DFT results

## amorphous InGaZnO₄, O atom (bonded to 1 In, 1 Ga and 1 Zn; 3.65 Å from the defect) at interstitial H (charge +1; as a hydroxyl; nearest metals Ga at 2.4 Å, Ga at 2.6 Å, In at 2.7 Å, In at 2.8 Å and In at 2.8 Å)
r2SCAN meta-GGA results
remark: not checked against measurements; a learned potential made the glass; without the cell's charged background, about 0.2 eV higher per unit of positive charge; with the core hole its sign may differ
O 1s BE shift (initial state only) vs. mean O BE of the defect-free film: -0.61 eV
O 1s binding energy shift without final-state effects, relative to the same atom in the absence of the defect: 0.09 eV